Simulation summary

crystal  case  theory  remark  result
crystalline Mg(C6H13N)(C5H5)2 (C6H13N SMILES: NC1CCCCC1)  molecular crystal, space group P21/c, 8 formula units per primitive cell  rev-vdW-DF2  this method missed its lab check on differences between like compounds; the molecule's bonding changes as it leaves the crystal; this functional's sublimation energies depend on the pseudopotentials  magnitude of the static lattice energy (vibrations neglected) 138.9 kJ mol⁻¹; sublimation enthalpy at 298 K from the static energy with a −2RT correction 133.9 kJ mol⁻¹; negative of the intermolecular contribution to the lattice energy (−U_inter) 149.3 kJ mol⁻¹; ΔE_intra (crystal conformation → relaxed gas-phase conformation) -10.5 kJ mol⁻¹
sublimation 1/2 Hf2(C5H12N3)6Cl2(s) → HfC15ClH36N9(g) (C5H12N3 has SMILES CN(C)C(=[N-])N(C)C)  molecular crystal, space group P-1, 1 formula unit per primitive cell  rev-vdW-DF2  this method missed its lab check on differences between like compounds; this functional's sublimation energies depend on the pseudopotentials  magnitude of the static lattice energy (vibrations neglected) 210.0 kJ mol⁻¹; sublimation enthalpy at 298 K from the static energy with a −2RT correction 205.0 kJ mol⁻¹
sublimation 1/2 In2(C7H10F6NO2)2(Me)4(s) → InC9F6H16NO2(g) (C7H10F6NO2 has SMILES COCCNCC([O-])(C(F)(F)F)C(F)(F)F)  molecular crystal, space group P21/c, 2 formula units per primitive cell  r2SCAN-D4//rev-vdW-DF2  the same calculation in rev-vdW-DF2 missed its lab check on differences between like compounds  magnitude of the static lattice energy (vibrations neglected) 130.5 kJ mol⁻¹; enthalpy of sublimation at 298 K 123.3 kJ mol⁻¹
solid W(C4H6F3O)4O (C4H6F3O has SMILES CC(C)([O-])C(F)(F)F)  molecular crystal, space group C2/c, 2 formula units per primitive cell  rev-vdW-DF2  this method missed its lab check on differences between like compounds; this functional's sublimation energies depend on the pseudopotentials  magnitude of the static lattice energy (vibrations neglected) 127.2 kJ mol⁻¹; enthalpy of sublimation at 298 K 123.1 kJ mol⁻¹; negative of the intermolecular contribution to the lattice energy (−U_inter) 133.6 kJ mol⁻¹; ΔE_intra (crystal conformation → relaxed gas-phase conformation) -6.4 kJ mol⁻¹